Computed values

TaAl3 (I4/mmm), D022 structure, in compression along [100], other stresses relaxed; r2SCAN; length of the most stretched Ta–Al bond at 0% compressive strain 2.861 Å; length of the most stretched Ta–Al bond at 0.8% compressive strain 2.867 Å; length of the most stretched Ta–Al bond at 2% compressive strain 2.876 Å; length of the most stretched Ta–Al bond at 4% compressive strain 2.893 Å; length of the most stretched Ta–Al bond at 6% compressive strain 2.913 Å; length of the most stretched Ta–Al bond at 8% compressive strain 2.937 Å